amorphous In₂O₃, O atom (bonded to 4 In; 2.36 Å from the defect) at interstitial H (charge -1; as H on metal; nearest metals In at 1.8 Å, In at 2.0 Å, In at 2.2 Å, In at 3.0 Å and In at 3.4 Å) by r2SCAN (remark: not checked against measurements; a learned potential made the glass; usually not the lowest form at this charge; includes a lasting rearrangement of the glass; without the cell's charged background, about 0.2 eV higher per unit of positive charge; with the core hole its sign may differ) → initial-state O 1s binding-energy shift (relative to its element's mean in the defect-free film) 0.08 eV, initial-state O 1s binding-energy shift (relative to the same atom without the defect) -0.20 eV
low-density a-InGaZnO₄ (ρ = 5.24 g/cm³), O atom (neighbours Ga at 1.77 Å (which has 4 O), Zn at 1.96 Å (4 O), Zn at 1.99 Å (4 O); 3.01 Å from the defect) at an O vacancy holding one H (charge -1; as H on metal; the missing O was bonded to 2 Ga and 1 Zn; nearest metals Ga at 1.8 Å, Zn at 2.0 Å, Ga at 2.8 Å, Zn at 3.1 Å and Zn at 3.6 Å) by r2SCAN (remark: not checked against measurements; a learned potential made the glass; it may ionize in a larger cell; metals trap two of the electrons, and in HSE06 such forms are almost never as stable as charge +1; without the cell's charged background, about 0.2 eV higher per unit of positive charge; with the core hole its sign may differ) → initial-state O 1s binding-energy shift (relative to its element's mean in the defect-free film) -0.04 eV, initial-state O 1s binding-energy shift (relative to the same atom without the defect) 0.20 eV
amorphous In-Ga-Zn-O (In:Ga:Zn = 3:1:2), O atom (bonded to 1 Ga and 3 Zn; 2.97 Å from the defect) at an O vacancy (charge 0; the missing O was bonded to 1 In, 1 Ga and 2 Zn; nearest metals In at 1.4 Å, Zn at 1.8 Å, Zn at 2.6 Å, Ga at 3.0 Å and Ga at 3.6 Å) by r2SCAN (remark: not checked against measurements; a learned potential made the glass; with the core hole its sign may differ) → initial-state O 1s binding-energy shift (relative to its element's mean in the defect-free film) -0.10 eV, initial-state O 1s binding-energy shift (relative to the same atom without the defect) 0.12 eV
amorphous In-Ga-Zn oxide (In:Ga:Zn = 2:1:3), O atom (bonded to 3 In and 1 Ga; to 2 In and 1 Ga without the defect; 3.36 Å from the defect) at interstitial H (charge -1; as a hydroxyl; nearest metals Zn at 2.4 Å, Zn at 2.5 Å, In at 2.6 Å, In at 2.6 Å and In at 2.7 Å) by r2SCAN (remark: not checked against measurements; a learned potential made the glass; metals trap two of the electrons, and in HSE06 such forms are almost never as stable as charge +1; includes a lasting rearrangement of the glass; without the cell's charged background, about 0.2 eV higher per unit of positive charge; with the core hole its sign may differ) → initial-state O 1s binding-energy shift (relative to its element's mean in the defect-free film) 0.44 eV, initial-state O 1s binding-energy shift (relative to the same atom without the defect) 0.21 eV
amorphous In-Ga-Zn-O (In:Ga:Zn = 1:4:1), O atom (bonded to 3 Ga; 3.89 Å from the defect) at interstitial H (charge -1; as a hydroxyl; nearest metals Ga at 2.4 Å, Ga at 2.5 Å, Ga at 2.9 Å, In at 3.1 Å and Ga at 3.3 Å) by r2SCAN (remark: not checked against measurements; a learned potential made the glass; metals trap two of the electrons, and in HSE06 such forms are almost never as stable as charge +1; without the cell's charged background, about 0.2 eV higher per unit of positive charge; with the core hole its sign may differ) → initial-state O 1s binding-energy shift (relative to its element's mean in the defect-free film) 0.45 eV, initial-state O 1s binding-energy shift (relative to the same atom without the defect) -0.08 eV
amorphous In-Ga-Zn-O (In:Ga:Zn = 2:1:1), O atom (bonded to 2 In and 2 Zn; 3.80 Å from the defect) at an O vacancy (charge 0; the missing O was bonded to 4 In; nearest metals In at 1.7 Å, In at 1.9 Å, In at 2.4 Å, In at 2.7 Å and In at 3.6 Å) by r2SCAN (remark: not checked against measurements; a learned potential made the glass; with the core hole its sign may differ) → initial-state O 1s binding-energy shift (relative to its element's mean in the defect-free film) 0.23 eV, initial-state O 1s binding-energy shift (relative to the same atom without the defect) 0.03 eV
amorphous In-Ga-Zn-O (In:Ga:Zn = 2:2:1), O atom (bonded to 2 In and 2 Zn; 3.04 Å from the defect) at interstitial H (charge +1; as a hydroxyl; nearest metals Zn at 2.4 Å, Zn at 2.6 Å, In at 2.7 Å, In at 2.7 Å and In at 2.8 Å) by r2SCAN (remark: not checked against measurements; a learned potential made the glass; without the cell's charged background, about 0.2 eV higher per unit of positive charge; with the core hole its sign may differ) → initial-state O 1s binding-energy shift (relative to its element's mean in the defect-free film) -0.08 eV, initial-state O 1s binding-energy shift (relative to the same atom without the defect) 0.10 eV
amorphous In-Ga-Zn-O (In:Ga:Zn = 4:2:3), O atom (bonded to 2 In and 1 Zn; 2.51 Å from the defect) at an O vacancy (charge +2; the missing O was bonded to 2 In and 2 Ga; nearest metals Ga at 2.3 Å, In at 2.3 Å, Ga at 2.6 Å, In at 2.6 Å and In at 3.4 Å) by r2SCAN (remark: not checked against measurements; a learned potential made the glass; without the cell's charged background, about 0.2 eV higher per unit of positive charge; with the core hole its sign may differ) → initial-state O 1s binding-energy shift (relative to its element's mean in the defect-free film) -0.46 eV, initial-state O 1s binding-energy shift (relative to the same atom without the defect) 0.49 eV
amorphous In-Ga-Zn-O (In:Ga:Zn = 1:3:2), O atom (neighbours Ga at 1.80 Å (which has 4 O), Ga at 1.83 Å (4 O), Ga at 2.34 Å (5 O); 2.99 Å from the defect) at an O vacancy (charge +2; the missing O was bonded to 1 Ga and 2 Zn; nearest metals Zn at 2.4 Å, Zn at 2.6 Å, Ga at 2.8 Å, Ga at 3.4 Å and Ga at 3.4 Å) by r2SCAN (remark: not checked against measurements; a learned potential made the glass; without the cell's charged background, about 0.2 eV higher per unit of positive charge; with the core hole its sign may differ) → initial-state O 1s binding-energy shift (relative to its element's mean in the defect-free film) 0.00 eV, initial-state O 1s binding-energy shift (relative to the same atom without the defect) -0.56 eV
amorphous In-Ga-Zn-O (In:Ga:Zn = 1:1:4), O atom (bonded to 1 Ga and 3 Zn; 3.88 Å from the defect) at interstitial H (charge +1; as a hydroxyl; nearest metals Zn at 2.3 Å, Ga at 2.5 Å, Zn at 2.5 Å, In at 2.6 Å and Zn at 2.9 Å) by r2SCAN (remark: not checked against measurements; a learned potential made the glass; includes a lasting rearrangement of the glass; without the cell's charged background, about 0.2 eV higher per unit of positive charge; with the core hole its sign may differ) → initial-state O 1s binding-energy shift (relative to its element's mean in the defect-free film) -0.18 eV, initial-state O 1s binding-energy shift (relative to the same atom without the defect) 0.25 eV
a-GaZnO (Ga:Zn = 5:1), O atom (bonded to 3 Ga; to 4 Ga without the defect; 2.73 Å from the defect) at an O vacancy (charge +2; the missing O was bonded to 3 Ga and 1 Zn; nearest metals Ga at 2.1 Å, Ga at 2.3 Å, Ga at 2.8 Å, Zn at 2.9 Å and Ga at 3.1 Å) by r2SCAN (remark: not checked against measurements; a learned potential made the glass; includes a lasting rearrangement of the glass; without the cell's charged background, about 0.2 eV higher per unit of positive charge; with the core hole its sign may differ) → initial-state O 1s binding-energy shift (relative to its element's mean in the defect-free film) 0.67 eV, initial-state O 1s binding-energy shift (relative to the same atom without the defect) 0.29 eV
amorphous In-Ga-Zn-O (In:Ga:Zn = 1:2:1), O atom (bonded to 3 In and 1 Ga; 3.36 Å from the defect) at interstitial H (charge -1; as a hydroxyl; nearest metals Ga at 2.3 Å, In at 2.4 Å, Ga at 2.6 Å, Zn at 2.6 Å and In at 2.6 Å) by r2SCAN (remark: not checked against measurements; a learned potential made the glass; metals trap two of the electrons, and in HSE06 such forms are almost never as stable as charge +1; includes a lasting rearrangement of the glass; without the cell's charged background, about 0.2 eV higher per unit of positive charge; with the core hole its sign may differ) → initial-state O 1s binding-energy shift (relative to its element's mean in the defect-free film) 0.26 eV, initial-state O 1s binding-energy shift (relative to the same atom without the defect) 0.09 eV
amorphous In-Ga-Zn oxide (In:Ga:Zn = 4:1:1), O atom (bonded to 3 In and 1 Zn; 3.83 Å from the defect) at interstitial H (charge -1; as H on metal; nearest metals In at 1.7 Å, In at 2.1 Å, In at 3.1 Å, Ga at 3.2 Å and Ga at 3.4 Å) by r2SCAN (remark: not checked against measurements; a learned potential made the glass; usually not the lowest form at this charge; without the cell's charged background, about 0.2 eV higher per unit of positive charge; with the core hole its sign may differ) → initial-state O 1s binding-energy shift (relative to its element's mean in the defect-free film) -0.35 eV, initial-state O 1s binding-energy shift (relative to the same atom without the defect) -0.16 eV
a-InGaO (In:Ga = 1:1), O atom (bonded to 2 In and 1 Ga; 3.17 Å from the defect) at interstitial H (charge -1; as H on metal; nearest metals In at 1.7 Å, In at 2.0 Å, Ga at 3.2 Å, Ga at 3.5 Å and In at 3.5 Å) by r2SCAN (remark: not checked against measurements; a learned potential made the glass; usually not the lowest form at this charge; includes a lasting rearrangement of the glass; without the cell's charged background, about 0.2 eV higher per unit of positive charge; with the core hole its sign may differ) → initial-state O 1s binding-energy shift (relative to its element's mean in the defect-free film) -0.41 eV, initial-state O 1s binding-energy shift (relative to the same atom without the defect) 0.04 eV
a-InZnO (In:Zn = 1:3), O atom (bonded to 5 Zn; to 4 Zn without the defect; 2.61 Å from the defect) at interstitial H (charge -1; as H on metal; nearest metals Zn at 1.7 Å, Zn at 1.8 Å, Zn at 2.5 Å, Zn at 2.6 Å and Zn at 3.0 Å) by r2SCAN (remark: not checked against measurements; a learned potential made the glass; usually not the lowest form at this charge; includes a lasting rearrangement of the glass; without the cell's charged background, about 0.2 eV higher per unit of positive charge; with the core hole its sign may differ) → initial-state O 1s binding-energy shift (relative to its element's mean in the defect-free film) -0.22 eV, initial-state O 1s binding-energy shift (relative to the same atom without the defect) 0.09 eV
amorphous In-Ga-Zn oxide (In:Ga:Zn = 3:1:1), O atom (bonded to 2 In and 1 Ga; 3.83 Å from the defect) at interstitial H (charge +1; as a hydroxyl; nearest metals Ga at 2.6 Å, In at 2.6 Å, In at 2.6 Å, In at 3.0 Å and Zn at 3.2 Å) by r2SCAN (remark: not checked against measurements; a learned potential made the glass; without the cell's charged background, about 0.2 eV higher per unit of positive charge; with the core hole its sign may differ) → initial-state O 1s binding-energy shift (relative to its element's mean in the defect-free film) 0.32 eV, initial-state O 1s binding-energy shift (relative to the same atom without the defect) 0.27 eV